{"formula": "CuAg5Au6", "sg": "Immm, No. 71", "case": "(001) facet, 6.1 Å film", "xc": "SG4", "remark": "doubtful: it includes the strain energy of another functional's geometry", "specific surface energy [J/m²]": 1.20}
{"formula": "In2SbSe", "sg": "P4/mmm, No. 123", "case": "(110) facet, 11.9 Å film", "xc": "DFT (PBEsol)", "specific surface energy [J/m²]": 0.29}
{"formula": "BiInMg", "sg": "F-43m, No. 216", "case": "(110) facet, 9.9 Å film", "xc": "HSEsol", "remark": "doubtful: it includes the strain energy of another functional's geometry", "specific surface energy [J/m²]": 0.58}
{"formula": "Sc5AsSe4", "sg": "Immm, No. 71", "case": "(100) facet, 7.6 Å film", "xc": "PET-OMAD-S (machine-learned potential)", "specific surface energy [J/m²]": 1.07}
{"formula": "AlGaHf", "sg": "P4/nmm, No. 129", "case": "(001) facet, 20.9 Å film", "xc": "DFT (LDA)", "remark": "doubtful: it includes the strain energy of another functional's geometry", "specific surface energy [J/m²]": 1.77}
{"formula": "Mn3Zr3Ge2Si", "sg": "P-62m, No. 189", "case": "(10-10) facet, 22.7 Å film", "xc": "HSEsol", "remark": "doubtful: it includes the strain energy of another functional's geometry", "specific surface energy [J/m²]": 2.46}
{"formula": "Heusler InPd2Gd", "case": "(110) facet, 9.5 Å film", "xc": "DFT (PBEsol)", "specific surface energy [J/m²]": 1.02}
{"formula": "V2Sr2O7", "sg": "C2/m, No. 12", "case": "(110) facet, 5.9 Å film", "xc": "DFT (r2SCAN)", "specific surface energy [J/m²]": 0.63}
{"formula": "AuCa2Sr", "sg": "Pnma, No. 62", "case": "(010) facet, 5.0 Å film", "xc": "PET-MAD-S 1.6 (machine-learned potential)", "specific surface energy [J/m²]": 0.52}
{"formula": "KAuTe2", "sg": "P4/mbm", "case": "(100) surface, 12.1 Å film", "xc": "revTPSS", "remark": "doubtful: it includes the strain energy of another functional's geometry", "specific surface energy [J/m²]": 0.12}
{"formula": "Ga2BP3", "sg": "Cm, No. 8", "case": "(010) facet, 16.3 Å film", "xc": "r2SCAN+SOC", "remark": "doubtful: it includes the strain energy of another functional's geometry", "specific surface energy [J/m²]": 0.91}
{"formula": "SnSi3CGe3", "sg": "Amm2, No. 38", "case": "(010) facet, 16.5 Å film", "xc": "hybrid DFT (HSE06)", "remark": "doubtful: it includes the strain energy of another functional's geometry", "specific surface energy [J/m²]": 0.42}
{"formula": "Zn3AgRh2", "sg": "Cmmm, No. 65", "case": "(010) facet, 12.7 Å film", "xc": "rev-vdW-DF2", "remark": "doubtful: it includes the strain energy of another functional's geometry", "specific surface energy [J/m²]": 1.79}
{"formula": "ordered Cd0.8Zn0.2Te", "sg": "Cm, No. 8", "case": "(010) facet, 6.8 Å film", "xc": "r2SCAN+SOC", "remark": "doubtful: it includes the strain energy of another functional's geometry", "specific surface energy [J/m²]": 0.29}
{"formula": "Cu4Ag5", "sg": "P-3m1, No. 164", "case": "(10-11) facet, 9.5 Å film", "xc": "SevenNet-0 (machine-learned potential)", "specific surface energy [J/m²]": 0.87}
{"formula": "Ti5WRu6", "sg": "Immm", "case": "(001) surface, 6.5 Å film", "xc": "GAM", "remark": "doubtful: it includes the strain energy of another functional's geometry", "specific surface energy [J/m²]": 2.79}
{"formula": "RuV8", "sg": "I4/mmm, No. 139", "case": "(101) facet, 5.6 Å film", "xc": "hybrid DFT (HSE06)", "remark": "doubtful: it includes the strain energy of another functional's geometry", "specific surface energy [J/m²]": 3.07}
{"formula": "HgK2Cl4", "sg": "C2/m, No. 12", "case": "(010) facet, 10.4 Å film", "xc": "r2SCAN+D4", "remark": "doubtful: it includes the strain energy of another functional's geometry", "specific surface energy [J/m²]": 0.18}
{"formula": "ScSH", "sg": "P-6m2, No. 187", "case": "(11-20) facet, 3.5 Å film", "xc": "DFT (PBEsol)", "specific surface energy [J/m²]": 1.04}
{"formula": "NiPtSr2O6", "sg": "R-3, No. 148", "case": "(11-20) facet, 5.6 Å film", "xc": "PET-OMAD-S (machine-learned potential)", "specific surface energy [J/m²]": 0.89}
{"formula": "CoLaSrH6", "sg": "F-43m, No. 216", "case": "(110) facet, 5.1 Å film", "xc": "DFT (LDA)", "remark": "doubtful: it includes the strain energy of another functional's geometry", "specific surface energy [J/m²]": 0.93}
{"formula": "ZnMn2Zr3", "sg": "P4/mmm, No. 123", "case": "(110) facet, 4.5 Å film", "xc": "r2SCAN+SOC", "remark": "doubtful: it includes the strain energy of another functional's geometry", "specific surface energy [J/m²]": 1.45}
{"formula": "YLuO4", "sg": "Cm, No. 8", "case": "(010) facet, 3.6 Å film", "xc": "TM", "remark": "doubtful: it includes the strain energy of another functional's geometry", "specific surface energy [J/m²]": 1.46}
{"formula": "ZnMg4Ca2", "sg": "R-3m, No. 166", "case": "(0001) facet, 22.2 Å film", "xc": "DFT (PBEsol)", "specific surface energy [J/m²]": 0.66}